DFT results

Calculations on trigonal HfSnO4 (hafnium tin oxide) (P-3m1, #164) with HSE06@PBE yield a calculated band gap of 3.66 eV.